First-principles data

| Compound | Symmetry | System | Functional | Near-Fermi-level density of states (DOS, window half-width ≈ 0.4 eV) [states/eV per atom] | DOS spin polarization near E_F [%] | Cell spin magnetic moment [Bohr magnetons] | max. atomic spin moment m_s [Bohr magnetons] |
|---|---|---|---|---|---|---|---|
| tetragonal calcium manganese silicide (CaMnSi) | P4/nmm | Fe(Mn), 25% Fe | RPBE | 0.649 | -18.97 | 7.551 | 2.205 |